Computed values

When the initial uptake of tricarbonyl(trimethylenemethane)ruthenium after the inhibitor N,N-dimethylaniline (100 Pa; a full layer wherever it stays) on bare TiN(100) versus amorphous SiO2 with 4.1 OH per nm² (precursor at 10 Pa) is calculated with transition-state theory on optB88-vdW//r2SCAN+rVV10 (no better than guessing on published processes) (remark: r2SCAN+rVV10 missed its lab check on sticking probabilities; first steps on ideal surfaces, not a film's selectivity; one patch of a glass that a learned potential made; the limits are for a further step that takes 1 s or no time; the reference surface relaxed to a lower form; the slab has a lower form; this approach missed its lab check on selectivity), the lower limit of log10 of the uptake rate on TiN(100) over that on SiO2 (150 °C) is 2.8, the lower limit of log10 of the uptake rate on TiN(100) over that on SiO2 (250 °C) is -0.2, the lower limit of log10 of the uptake rate on TiN(100) over that on SiO2 (350 °C) is -2.0, the upper limit of log10 of the uptake rate on TiN(100) over that on SiO2 (150 °C) is 4.6, the upper limit of log10 of the uptake rate on TiN(100) over that on SiO2 (250 °C) is 6.3 and the upper limit of log10 of the uptake rate on TiN(100) over that on SiO2 (350 °C) is 7.2. We ran HSE on a defect pair of a vacancy on the Zr sublattice and F replacing O in monoclinic zirconium(IV) oxide (P2_1/c) (in its lowest form at each charge) (remark: not checked against measurements) and found that its lowest principal value of the elastic dipole (positive if it expands the crystal) (charge -3, Fermi level at the valence band top) is 1.0 eV, its middle principal value of the elastic dipole (positive if it expands the crystal) (charge -3, Fermi level at the valence band top) is 5.3 eV and its highest principal value of the elastic dipole (positive if it expands the crystal) (charge -3, Fermi level at the valence band top) is 16.4 eV. We ran optB88-vdW//rev-vdW-DF2 on the reaction Me-amd* + O* → CH3NC(CH3)NCH2* + OH* on Ir(111) (Me-amd: N,N'-dimethylacetamidinate) (remark: the same calculation in rev-vdW-DF2 missed its lab check) and found that its activation barrier from the separately adsorbed reactants is 1.31 eV. When Br_Si in CoSi(100) (Co/Si-terminated, site depth 0.6 Å) (Br relaxes off the site) is calculated with rev-vdW-DF2 (remark: this method missed its lab check on pure metals; the clean slab may be magnetic), the substitution energy (Br taken from gaseous HBr minus ½ H2, Si returned to solid Si) is 0.84 eV.